DFT results

According to GFN1-xTB (tight binding), ordered W$_{0.75}$Mo$_{0.25}$S$_2$ (Imm2) (biaxially strained by +2.25% in the (010) plane) has a reciprocal of the direction-averaged inverse hole effective mass of 0.751 m0, a strain energy E$_s$ of 11.72 meV/atom and a direction-averaged in-plane stress σ$_{ip}$ (positive for tension) of 4.688 GPa.
According to PBE+D4, ordered AlTe$_{0.25}$Se$_{0.25}$S$_{0.5}$ (R3m) has a reciprocal of the direction-averaged inverse hole effective mass of 0.308 m0.
At the PBEsol level, T2-Al$_2$MgC$_2$ (P$\bar{3}$m1) (biaxially strained by +1.2% in the (0001) plane) shows a reciprocal of the direction-averaged inverse hole effective mass of 0.618 m0, a strain energy E$_s$ of 4.007 meV/atom and a direction-averaged in-plane stress σ$_{ip}$ (positive for tension) of 4.635 GPa.
According to PBE, Sn$_2$BiNaO$_6$ (P4mm) (using the NaBiTi$_2$O$_6$ cell parameters) (remark: doubtful) has a reciprocal of the direction-averaged inverse hole effective mass of 0.902 m0.
According to r2SCAN, Sn$_2$ZrPb$_3$O$_9$ (Cmmm) (using the Pb$_3$ZrTi$_2$O$_9$ cell parameters) has a reciprocal of the direction-averaged inverse hole effective mass of 0.561 m0.
At the LDA level, GaIn$_2$P$_3$ (C222$_1$) shows a reciprocal of the direction-averaged inverse hole effective mass of 0.174 m0.
At the PBEsol level, Cd$_3$S$_2$Se (P3m1) shows a reciprocal of the direction-averaged inverse hole effective mass of 0.255 m0.
According to PBE+D3(BJ), AlB7N8 (Cm) (at 2 GPa) (remark: doubtful) has a reciprocal of the direction-averaged inverse hole effective mass of 1.070 m0.